DFT results

fourth transition state in the aqueous oxidation of the Al-As bond of AlCl2(H2O)-AsH2 (a cluster model of AlAs) by H2O2, 3 further explicit waters, etchant at 1 mol/L, multistep oxidation; at this point: As-O forms, Al-As breaks and O-O breaks by ωB97M-V/SMD//B3LYP-D4 (remark: probably too high, as this functional overestimates saddles with a long O-O bond) → Al-As WBO (bond to leaving group) 0.20, IAO partial charge of the central Al 1.13 e, net atomic charge of the leaving As from IAO population analysis 0.41 e